[HSE06 on r²SCAN geometries] low-density amorphous InGaZnO4 (5.24 g/cm³), O atom (neighbours Ga at 1.88 Å (which has 4 O), Zn at 1.98 Å (4 O), In at 2.24 Å (7 O); 2.75 Å from the defect) at an O vacancy (charge +1; the missing O was bonded to 1 In, 2 Ga and 1 Zn; nearest metals Ga at 1.8 Å, Ga at 1.9 Å, In at 2.7 Å, Zn at 2.9 Å and Zn at 3.7 Å) (remark: not checked against measurements; a learned potential made the glass; this form is never the stable one in HSE06): isotropic ¹⁷O hyperfine constant a_iso = -27.4 MHz, smallest-magnitude principal component of the oxygen-17 hyperfine interaction = -15.9 MHz, intermediate-magnitude ¹⁷O A-tensor principal component = -16.3 MHz, largest-magnitude principal value of the ¹⁷O hyperfine tensor = -49.9 MHz